{"compound": "Mg₅CuO₆", "space_group": "C2/m", "method": "DFT-r2SCAN", "rigidity modulus [GPa]": 110, "E [GPa]": 271}